DFT results

According to r2SCAN, CaMgNi4 (No. 216) has a magnetization M of 0.2 Bohr magnetons per atom. According to r2SCAN, RbCaPS4 (P21/m) has a magnetization M of 0.0 Bohr magnetons per atom. According to r2SCAN, Hf5Ga3 (I4/mcm) has a magnetization M of 0.4 Bohr magnetons per atom. At the r2SCAN+rVV10 level, Ag2MgSiSe4 (I-4) shows a magnetization M of 0.0 Bohr magnetons per atom. At the r2SCAN level, Ti5Sn (No. 65) shows a magnetization M of 0.0 Bohr magnetons per atom. According to r2SCAN, Sr2GaSn3 (No. 194) has a magnetization M of 0.0 Bohr magnetons per atom. According to r2SCAN, Sc2FeSi2 (No. 12) has a magnetization M of 0.0 Bohr magnetons per atom. According to r2SCAN, zinc-blende BeTe has a magnetization M of 0.0 Bohr magnetons per atom. According to HSE06, Ag2ZrTeO6 (No. 148) has a magnetization M of 0.0 Bohr magnetons per atom. At the r2SCAN level, Fe4Pt (No. 139) shows a magnetization M of 2.4 Bohr magnetons per atom. According to r2SCAN+rVV10, Ca8As5Br (No. 82) has a magnetization M of 0.0 Bohr magnetons per atom. According to HSE06, Mg2ZnWO6 (R3) has a magnetization M of 0.0 Bohr magnetons per atom. According to r2SCAN, β-MnS (F-43m) has a magnetization M of 0.0 Bohr magnetons per atom. According to r2SCAN+rVV10, CoC5H5O4NS·3H2O (P21) (remark: the magnetic order is undecided) has a magnetization M of 0.1 Bohr magnetons per atom. At the r2SCAN+rVV10 level, NaCl shows a magnetization M of 0.0 Bohr magnetons per atom. At the r2SCAN+U level, BaFeTeO6 (No. 149) (remark: the magnetic order is undecided) shows a magnetization M of 0.4 Bohr magnetons per atom.